Computed values

| Compound | Symmetry | Case | Theory | Remark | Top optical phonon [cm-1] |
|---|---|---|---|---|---|
| tetragonal Fr2CdH4 (francium cadmium hydride) | I4/mmm, no. 139 | +3.6% shear strain between [001] and [110] | HSE | without LO-TO splitting | 1074 |